compound	symmetry	case	functional	remark	specific surface energy [J/m2]
BaPbTi2O6	Amm2	(010) surface	r2SCAN+rVV10	-	1.3
orthorhombic InLaO3 (100)	-	-	r2SCAN+rVV10	-	1.4
rock salt ThN (210)	-	-	r2SCAN+rVV10	-	1.9
SnLa (010)	No. 63	-	DFT-PBE	-	0.6
Ga8Ir3Ho3 (011)	No. 71	-	DFT (r2SCAN)	-	1.4
CsCl-type LiPd	Pm-3m	(100) surface	DFT (r2SCAN)	-	1.2
NiRaSi (101)	No. 62	no spin	DFT (r2SCAN)	-	0.5
Ta4MgLiO12 (101)	No. 109	-	DFT (r2SCAN)	-	1.0
Cd2HgCl6 (0001)	No. 166	another cut	r2SCAN+rVV10	perhaps lowered by a distortion	0.1
antiperovskite SnBa3O (211)	No. 221	-	DFT-PBE	-	0.5
L1₀-ordered AuAg (201)	-	-	DFT (r2SCAN)	-	1.0
SnTi3H (111)	No. 221	-	r2SCAN+rVV10	-	1.6